{"formula": "BaCrF4", "sg": "I4/mcm", "case": "(100) surface, ending in 2 F over BaCr, from the bulk band edges", "xc": "DFT-HSE06", "VBM depth below vacuum [eV]": 5.82}
{"formula": "monoclinic HfO2", "sg": "P21/c, no. 14", "case": "S-W pair (S_O–W_Hf)", "xc": "DFT-HSE06", "remark": "S_O–W_Hf(+8) may not be converged; the host may rearrange around S_O–W_Hf(+8); a level of S_O–W_Hf may be missing; shallow levels aren't counted", "highest stable charge state [e]": 8}
{"formula": "sapphire (Al2O3)", "case": "Ca-Ca pair (Ca_Al–Ca_Al)", "xc": "DFT-r2SCAN", "minimum computed energy of the pair at 3.85 Å relative to the pair at its shortest separation (total charge -2) [eV]": -0.07}
{"formula": "Ni2GeO4", "sg": "Fd-3m", "case": "(311) surface, ending in half a plane of Ni over 4 O", "xc": "r²SCAN+U", "sphere-integrated magnetisation of the outermost nickel atoms [μ_B]": 1.53}